| formula | symmetry | system | method | remark | relaxed cleavage energy (sum over both faces) [J/m²] |
|---|---|---|---|---|---|
| Al | Fm3̄m, cubic | cleavage along a (111) plane doped with Te at Al sites, Te areal density 3.63 nm⁻², i.e. 1 per 4 in-plane primitive cells, uncharged cell, interlayer spacing 2.30 Å at the cut | RPBE on rescaled r²SCAN geometries | not checked against measurements; the guests' form in the crystal is probably only metastable | 0.275 |
| Cu | Fm-3m | cleavage through a sheet of Nb on Cu sites in the (111) plane, 4.52 Nb per nm² or 1 per 4 primitive cells of the plane, neutral cell, cut between atomic planes 2.06 Å apart | r2SCAN meta-GGA | not checked against measurements | 3.04 |